DFT results

| crystal | symmetry | functional | heat of formation [eV/atom] |
|---|---|---|---|
| AgAu₂Sc₆Ga₃O₁₅ | #187 | r²SCAN | -2.73 |